Computed values

According to DFT (PBEsol), Ga4AlAs5 [I-4] (remark: without LO-TO splitting) has a highest-frequency Γ mode without LO–TO splitting of 345 cm-1. According to r2SCAN meta-GGA, NaRbBi2Se4 [C2] (on the lattice of NaRbBi2S4) (remark: without LO-TO splitting) has a highest-frequency Γ mode without LO–TO splitting of 188 cm-1. According to MACE-MPA-0 (machine-learned potential), trigonal Hg5MgSe2Te4 [P3m1] (remark: without LO-TO splitting) has a highest-frequency Γ mode without LO–TO splitting of 245 cm-1. According to r2SCAN meta-GGA, tetragonal TiPtAu [P4/nmm] (remark: without LO-TO splitting) has a highest-frequency Γ mode without LO–TO splitting of 263 cm-1. According to r2SCAN meta-GGA, monoclinic Sc3In2AlN6 [P2/m] (remark: without LO-TO splitting) has a highest-frequency Γ mode without LO–TO splitting of 660 cm-1. At the PET-MAD-S 1.6 (machine-learned potential) level, rhombohedral MgCdZn2S4 [R3m] (remark: without LO-TO splitting) shows a highest-frequency Γ mode without LO–TO splitting of 389 cm-1. At the PET-OMat-S (machine-learned potential) level, monoclinic Ge5C3 [Cm] (remark: without LO-TO splitting) shows a highest-frequency Γ mode without LO–TO splitting of 925 cm-1. According to PET-MAD-S 1.6 (machine-learned potential), orthorhombic Mo2CSi [Imm2] (remark: without LO-TO splitting) has a highest-frequency Γ mode without LO–TO splitting of 588 cm-1. At the PET-OMat-S (machine-learned potential) level, orthorhombic Pt3Pd3Ag3In2Ga [Cmm2] (remark: without LO-TO splitting) shows a highest-frequency Γ mode without LO–TO splitting of 188 cm-1. According to DFT (PBEsol), Ti2Ru3Ni [R-3m] (remark: without LO-TO splitting) has a highest-frequency Γ mode without LO–TO splitting of 364 cm-1. At the DFT (PBEsol) level, trigonal MgZn2S3 [P3m1] (pressure: 2 GPa) (remark: without LO-TO splitting) shows a highest-frequency Γ mode without LO–TO splitting of 394 cm-1. At the DFT (PBEsol) level, tetragonal CdSnS2 [P4/mmm] (in the CdPbS2 lattice) (remark: without LO-TO splitting) shows a highest-frequency Γ mode without LO–TO splitting of 175 cm-1. At the DFT (PBEsol) level, rhombohedral In3Al2As2Sb3 [R3m] (remark: without LO-TO splitting) shows a highest-frequency Γ mode without LO–TO splitting of 331 cm-1. At the rVV10 level, trigonal Ge2As2Te5 [P-3m1] (-2.25% strain applied along the [11-20] axis) (remark: without LO-TO splitting) shows a highest-frequency Γ mode without LO–TO splitting of 180 cm-1. According to r²SCAN+rVV10, Mo3S4Se2 [P3m1] (remark: without LO-TO splitting) has a highest-frequency Γ mode without LO–TO splitting of 402 cm-1. According to PET-OMat-S+D3(BJ) (machine-learned potential), tetragonal HfTiO4 [I41md] (+2.4% strain applied along the [001] axis) (remark: without LO-TO splitting) has a highest-frequency Γ mode without LO–TO splitting of 797 cm-1. At the DFT (PBEsol) level, tetragonal Zn2SSe [I-42d] (biaxially strained by +0.5% in the (110) plane) (remark: without LO-TO splitting) shows a highest-frequency Γ mode without LO–TO splitting of 311 cm-1. According to r²SCAN+D3(BJ), dehydroxylated pyrophyllite (Al2Si4O11) [P-1] (+0.75% uniaxial strain along [010]) (remark: without LO-TO splitting) has a highest-frequency Γ mode without LO–TO splitting of 1136 cm-1. At the r2SCAN meta-GGA level, orthorhombic GaAl2N3 [Immm] (-0.8% strain applied along the [010] axis) (remark: without LO-TO splitting) shows a highest-frequency Γ mode without LO–TO splitting of 676 cm-1. At the HSE06 hybrid DFT level, CaScCu2Al2 [P-3m1] (remark: without LO-TO splitting) shows a highest-frequency Γ mode without LO–TO splitting of 318 cm-1. At the r2SCAN meta-GGA level, monoclinic Rb4RuO4 [C2/m] (applied [100]–[010] shear of +1.12%) (remark: without LO-TO splitting) shows a highest-frequency Γ mode without LO–TO splitting of 691 cm-1. At the SevenNet-l3i5+D3(BJ) (machine-learned potential) level, rhombohedral ZnHgSi2O6 [R3] (remark: without LO-TO splitting) shows a highest-frequency Γ mode without LO–TO splitting of 759 cm-1. According to DFT (PBEsol), rhombohedral Ti2Co3Al [R-3m] (in the Sc2Co3Al lattice) (remark: without LO-TO splitting) has a highest-frequency Γ mode without LO–TO splitting of 456 cm-1. According to PET-OMat-S (machine-learned potential), cubic Ta2MoPd [Fm-3m] (remark: without LO-TO splitting) has a highest-frequency Γ mode without LO–TO splitting of 201 cm-1.